Calculated properties

wurtzite GaN (P63mc), Ir in an interstitial position (Ir_i), lowest formation energy configuration for each q by DFT-HSE06 (remark: not checked against measurements) → transition level above the valence band top at a hydrostatic volume change of -1.5% (+1/0) 2.289 eV, transition level above the valence band top at a hydrostatic volume change of +1.5% (+1/0) 2.255 eV, transition level above the valence band top at -2% biaxial strain in the (001) plane (+1/0) 2.385 eV, transition level above the valence band top at +2% biaxial strain in the (001) plane (+1/0) 2.018 eV, transition level above the valence band top at -1% strain under uniaxial stress along [100] in the most favourable orientation (+1/0) 2.196 eV, transition level above the valence band top at +1% strain under uniaxial stress along [100] in the most favourable orientation (+1/0) 2.179 eV
wurtzite AlN (P63mc), Zr on Al's site next to interstitial H, in its lowest form at each charge by DFT-HSE06 (remark: the pair may not be bound; not checked against measurements) → transition level above the valence band top at a hydrostatic volume change of -1.5% (+2/0) 2.416 eV, transition level above the valence band top at a hydrostatic volume change of +1.5% (+2/0) 2.400 eV, transition level above the valence band top at -2% biaxial strain in the (001) plane (+2/0) 2.560 eV, transition level above the valence band top at +2% biaxial strain in the (001) plane (+2/0) 2.247 eV, transition level above the valence band top at -1% strain under uniaxial stress along [100] in the most favourable orientation (+2/0) 2.429 eV, transition level above the valence band top at +1% strain under uniaxial stress along [100] in the most favourable orientation (+2/0) 2.373 eV
3C-SiC (F-43m), Fe on Si's site, in its lowest form at each charge by DFT-HSE06 (remark: the spin is unsure; not checked against measurements) → transition level above the valence band top at a hydrostatic volume change of -1.5% (+1/0) 0.658 eV, transition level above the valence band top at a hydrostatic volume change of +1.5% (+1/0) 0.528 eV, transition level above the valence band top at -2% biaxial strain in the (001) plane in the most favourable orientation (+1/0) 0.567 eV, transition level above the valence band top at +2% biaxial strain in the (001) plane in the most favourable orientation (+1/0) 0.209 eV, transition level above the valence band top at +1% strain under uniaxial stress along [110] in the most favourable orientation (+1/0) 0.494 eV
diamond cubic Si, C in an interstitial position complexed with a substitutional N impurity (C_i–N_Si), lowest formation energy configuration for each q by DFT-HSE06 → transition level above the valence band top at a hydrostatic volume change of -1.5% (+1/0) 0.404 eV, transition level above the valence band top at a hydrostatic volume change of +1.5% (+1/0) 0.443 eV, transition level above the valence band top at -2% biaxial strain in the (001) plane in the most favourable orientation (+1/0) 0.292 eV, transition level above the valence band top at +2% biaxial strain in the (001) plane in the most favourable orientation (+1/0) 0.288 eV, transition level above the valence band top at -1% strain under uniaxial stress along [110] in the most favourable orientation (+1/0) 0.345 eV, transition level above the valence band top at +1% strain under uniaxial stress along [110] in the most favourable orientation (+1/0) 0.389 eV